{"formula": "HfO2", "sg": "Pca21", "case": "N on O's site next to Ti on Hf's site, charge 0, spin 1/2, on the O site with 3 Hf at a mean 2.10 Å, about C1 symmetry, nucleus: Hf with 6 O at 2.02 to 2.26 Å and 1 N at 2.26 Å, 2.26 Å from the atom with the most spin", "xc": "HSE06 hybrid DFT", "remark": "hardly checked against measurements for such a metal; this charge is never the stable one; the electron may be partly the host's own; the isotropic part lacks core polarization", "¹⁷⁷Hf isotropic hyperfine parameter a_iso [MHz]": -14.8, "¹⁷⁷Hf anisotropic hyperfine parameter b (A∥ = a + 2b) [MHz]": -0.50}
{"formula": "OH-terminated α-cristobalite SiO2(101) with 4.9 OH nm⁻² as single silanols", "case": "reaction O-SiH2(NMe2)* + NH3 → O-SiH2(NH2)* + HNMe2 (co-reactant's ligand exchange; following O-H* + SiH2(NMe2)2 → O-SiH2(NMe2)* + HNMe2; the grafted Si is bonded to one O of the surface), 1.63 nm² cell", "xc": "transition-state theory on HSE06-D3(BJ)//r2SCAN+rVV10 with a ωB97M-V cluster correction", "remark": "r2SCAN+rVV10 missed its lab check on barriers; a higher saddle may lie on the way", "log10 of the barrier-crossing rate in s⁻¹ per vacant site from the gas phase at 100 °C and 1 Torr": -4.0, "log10 of the barrier-crossing rate in s⁻¹ per vacant site from the gas phase at 200 °C and 1 Torr": -3.1, "log10 of the barrier-crossing rate in s⁻¹ per vacant site from the gas phase at 300 °C and 1 Torr": -2.6, "log10 of the barrier-crossing rate in s⁻¹ per vacant site from the gas phase at 400 °C and 1 Torr": -2.1, "log10 of the rate constant (s⁻¹) for reaction from the adsorbed state at 100 °C": -0.7, "log10 of the rate constant (s⁻¹) for reaction from the adsorbed state at 200 °C": 1.7}
{"formula": "alpha-Al2O3", "sg": "R-3c", "case": "Ag on Al's site, charge 0, spin 1, about C3 symmetry, nucleus: Al with 6 O at 1.85 to 1.97 Å, 2.84 Å from the atom with the most spin, mean of 3 alike", "xc": "HSE06 hybrid DFT", "remark": "the isotropic part lacks core polarization", "²⁷Al isotropic hyperfine coupling constant [MHz]": -4.47, "²⁷Al dipolar hyperfine coupling b (A∥ = a_iso + 2b) [MHz]": 0.47}
{"formula": "ZrO2 in the tetragonal P42/nmc phase with 3.12% silicon and 3.12% titanium substitution on the cation sublattice", "case": "stress-free, one quasi-random Zr30SiTiO64 cell", "xc": "DFT (PBEsol)", "remark": "the same calculation in r2SCAN+rVV10 missed its lab check; the polar phase is strongly distorted", "energy difference from the polar Pca2_1 phase, E − E(Pca2_1) [meV per formula unit]": -14.9}
{"formula": "CH3-terminated Si(111) (one CH3 per surface Si atom)", "case": "Cl atom (in ClF, which has no bond to the surface; bonded to F) of reacted ClF3 (split into ClF (with no bond to the surface), CH3F (with CH3 from the slab, with no bond to the surface) and F (on Si)), coverage 0.87 per nm²", "xc": "PBEsol ΔSCF on r2SCAN+rVV10 geometries", "remark": "not checked against measurements; other products may be lower; less sure, as electrons probably drifted into a level that the hole pulls down; a charge-transfer final state, so the main line may lie higher", "ΔEB(Cl 2p3/2) relative to Cl bound to 3 F in ClF3(g) [eV]": -9.08}
{"formula": "orthorhombic disilicon dinitride oxide", "sg": "Cmc2_1", "case": "Bi atom occupying a Si lattice site (Bi(Si)), charge -2, spin 1/2, about C1 symmetry, nucleus: Si with 1 O at 1.63 Å and 3 N at 1.64 to 1.79 Å, 2.95 Å from the atom with the most spin", "xc": "HSE06 hybrid DFT", "remark": "this charge is never the stable one; the isotropic part lacks core polarization", "²⁹Si principal hyperfine coupling constant (smallest in magnitude) [MHz]": 3.51, "²⁹Si principal hyperfine coupling constant (intermediate in magnitude) [MHz]": 3.77, "silicon-29 hyperfine interaction along the principal axis of strongest coupling [MHz]": 4.28}
{"formula": "RhCl3* dissociation to RhCl2* + Cl* on Si/Rh(111) with 9.9 Si atoms/nm²", "case": "1.01 nm² cell", "xc": "harmonic transition-state theory on RPBE//rev-vdW-DF2", "remark": "may be too fast, as any rise to the separated fragments isn't counted", "log₁₀ of the surface reaction probability per collision from the gas phase at 300 °C": 0.0}
{"formula": "thermal ALD-Ir on Ir(100) (precursor: Ir(MeCp)(chd), reactant: N2H4)", "case": "doses: 10 Pa for 2 s then 100 Pa for 10 s, with 5 s purges, chd: 1,3-cyclohexadiene", "xc": "a mean-field microkinetic model on rev-vdW-DF2 (worse than guessing on published processes)", "remark": "this model missed its lab check; the precursor already loosens a ligand as it lands; the model has no sink for the precursor's carbon, so any that stays limits growth; rests on which adsorbates are assumed to crowd each other; the precursor may go on decomposing, so the real window may end far lower; the film may be impure", "minimum temperature of the ALD window, scanned from 50 to 400 °C [°C]": 325}